{"formula": "Au4GeMg5(110) surface", "sg": "P4/mmm, tetragonal", "case": "9.2 Å film", "xc": "PBEsol", "work function φ [eV]": 4.02}
{"formula": "Hf6MnZn5", "sg": "Immm", "case": "(001) surface, 13.7 Å film", "xc": "vdW-DF-cx", "density of electronic states g(E) within roughly 0.2 eV on either side of the Fermi level [states/eV per atom]": 0.757}
{"formula": "Pd8SbSe2", "sg": "C2/m, monoclinic", "xc": "HSE06", "theoretical electronic band gap [eV]": 0.00}
{"formula": "AgAu3Zn8Zr4", "sg": "Imm2, orthorhombic", "xc": "r2SCAN", "density of electronic states g(E) within roughly 0.4 eV on either side of the Fermi level [states/eV per atom]": 0.445, "ZrAuZn2–ZrAgZn2 mixing energy (Cmcm endmembers as reference) [meV/atom]": 1.408}
{"formula": "Rb3CrH6", "sg": "Fm-3m", "xc": "r2SCAN+SOC", "max. atomic spin moment m_s [μB]": 3.007, "largest orbital moment magnitude on any atom [μB]": 0.016}
{"formula": "Bi2GaHf6(10-10) surface", "sg": "P-62m, hexagonal", "case": "13.1 Å film", "xc": "r2SCAN", "surface formation energy [J/m²]": 1.43}
{"formula": "CoCr3(001) surface", "sg": "Cmcm, orthorhombic", "case": "8.0 Å film", "xc": "PBEsol", "remark": "doubtful", "surface formation energy [J/m²]": 3.22}
{"formula": "zeta′-Au5Sn", "case": "bismuth atom occupying a tin lattice site (Bi_Sn), 1 in 4", "xc": "r2SCAN", "substitution energy [eV]": 0.58}
{"formula": "Ba2Bi(100) surface", "sg": "I4/mmm, tetragonal", "case": "5.2 Å film", "xc": "r2SCAN", "average distance from each atom to its closest neighbor [Å]": 3.521, "vertical distance between the film's topmost and bottommost nuclei [Å]": 5.123, "shortest nearest-neighbor distance [Å]": 3.472}
{"formula": "barium dicarbide(010) surface", "sg": "C2/c, monoclinic", "case": "4.7 Å film", "xc": "PBEsol", "ionisation energy [eV]": 4.21}
{"formula": "NiPd3Sb8(0001) surface", "sg": "R-3, rhombohedral", "case": "3.7 Å film", "xc": "LDA", "remark": "doubtful", "density of electronic states g(E) within roughly 0.2 eV on either side of the Fermi level [states/eV per atom]": 0.313}
{"formula": "LaAt3", "sg": "Cmcm", "case": "sheet, 2 layers", "xc": "HSE06+D3(BJ)", "theoretical minimum vertical band gap [eV]": 2.381, "directionally averaged hole effective mass (harmonic mean) [m_e]": 0.373}